{"formula": "triclinic C13H11NO5", "sg": "P-1, #2", "xc": "r²SCAN with spin–orbit coupling", "spin splitting ΔEVB [meV]": 0.00, "spin-splitting parameter α of the valence band [eV Å]": 0.00, "SOC-induced conduction-band spin splitting [meV]": 0.00, "spin-splitting strength α in the conduction band [eV Å]": 0.00}
{"formula": "triclinic Rb4CdSi2O7", "sg": "P-1, #2", "xc": "r²SCAN with spin–orbit coupling", "spin splitting ΔEVB [meV]": 0.00, "spin-splitting parameter α of the valence band [eV Å]": 0.00, "SOC-induced conduction-band spin splitting [meV]": 0.00, "spin-splitting strength α in the conduction band [eV Å]": 0.00}